First-principles data

InCl2(H2O)–AsH2 in aqueous solution, before any attack on the bond shown by the dash by ωB97M-V/SMD//B3LYP-D4 → WBI of the In–As bond to the leaving group 0.97, intrinsic atomic orbital (IAO) charge on the In center 1.06 e, net atomic charge of the leaving As from IAO population analysis -0.10 e, HOMO energy level (E_HOMO) -9.009 eV, ε_LUMO (orbital may be diffuse) 0.092 eV
third transition state for cleavage of the In–As bond in the InAs cluster model In(OH)2(H2O)-AsH2 by HF2⁻ in aqueous solution, 3 further explicit waters, etchant at 1 mol/L, a path on which the metal first binds the new group; at this point: In-F forms by ωB97M-V/SMD//B3LYP-D4 → WBI of the In–As bond to the leaving group 0.56, intrinsic atomic orbital (IAO) charge on the In center 1.45 e, net atomic charge of the leaving As from IAO population analysis 0.32 e, Wiberg index of the developing In···F bond 0.06